DFT results

compound  space group  method  result
Hg3S5TeZn3  P3m1  PET-OMAD-S (machine-learned potential)  elastic constant C44 18.06 GPa; νH 0.350; polycrystalline P-wave velocity 3.696 km s⁻¹; polycrystalline shear wave velocity 1.775 km s⁻¹; Debye temperature from elastic wave velocities 207.3 K
MnO3Sb  R3m  MACE-MPA-0 (machine-learned potential)  elastic constant C44 27.74 GPa; νH 0.319; polycrystalline P-wave velocity 4.724 km s⁻¹; polycrystalline shear wave velocity 2.434 km s⁻¹; Debye temperature from elastic wave velocities 342.8 K
ordered HgS0.5Te0.5  P3m1  PET-MAD-S 1.6 (machine-learned potential)  elastic constant C44 11.09 GPa; νH 0.359; polycrystalline P-wave velocity 2.837 km s⁻¹; polycrystalline shear wave velocity 1.330 km s⁻¹; Debye temperature from elastic wave velocities 142.3 K
CoCuTa2  P4/mmm  PET-OMat-S (machine-learned potential)  elastic constant C44 90.87 GPa; νH 0.401; polycrystalline P-wave velocity 4.201 km s⁻¹; polycrystalline shear wave velocity 1.709 km s⁻¹; Debye temperature from elastic wave velocities 235.5 K
body-centered tetragonal OZn  -  rigid-ion Morse (force field)  elastic constant C44 34.83 GPa
GeMgN2  P3m1  DFT (PBE)  elastic constant C44 55.39 GPa
Mg2SnGeO6  R3  MACE-MPA-0 (machine-learned potential)  elastic constant C44 69.00 GPa; νH 0.272; polycrystalline P-wave velocity 7.093 km s⁻¹; polycrystalline shear wave velocity 3.968 km s⁻¹; Debye temperature from elastic wave velocities 593.0 K
NbAl5  P6322  PET-OMat-S (machine-learned potential)  elastic constant C44 94.76 GPa; νH 0.201; polycrystalline P-wave velocity 7.357 km s⁻¹; polycrystalline shear wave velocity 4.500 km s⁻¹; Debye temperature from elastic wave velocities 583.4 K